DFT results

bare Ru(0001), band of the Ru-O stretch of O bonded to Mo and Ru (mixed with the skeletal bend at Mo bonded to Cl, two O and three Ru; Mo-Cl stretch of Cl bonded to Mo; the higher in wavenumber of 2 such; one mode per cell) at the reacting site after the step MoO2Cl2 → MoO2Cl* + Cl*, 1.0 nm² cell; r2SCAN+rVV10 (remark: such values missed their lab check in r2SCAN+rVV10; the product may have lower forms); harmonic vibrational frequency 433 cm-1
diamond-cubic Ge [Fd-3m, #227], complex formed by substitutional phosphorus and substitutional boron, at the measured lattice, charge 0, atom: P with 1 B at 2.06 Å and 3 Ge at 2.45 Å, part of the defect; PBEsol ΔSCF on r2SCAN geometries (remark: such values missed their lab check, which had only other elements; one k-point can split like atoms by about 0.3 eV; less sure, as charge may have moved towards the hole); P 2p core-level binding energy shift relative to substitutional P on the Ge site in charge state +1 -0.13 eV
AlMe2F adsorbed on hydroxylated α-Al2O3(0001), with 15.3 bridging OH per nm², coverage 0.73 per nm², intact; RPBE-D3//r2SCAN+rVV10 (remark: not checked against measurements; counts from the monomer, though the vapour can be largely dimers); adsorbate binding energy Eb (more negative = stronger binding) -1.76 eV
B4C [Cm, #8], interstitial molybdenum atom; DD-RSH-CAM; d_min(Mo–B), q = +2 1.93 Å; d_min(Mo–B), q = +1 1.95 Å; d_min(Mo–B), q = 0 1.95 Å; d_min(Mo–B), q = -1 1.97 Å; d_min(Mo–B), q = -2 1.96 Å; d_min(Mo–B), q = -3 1.96 Å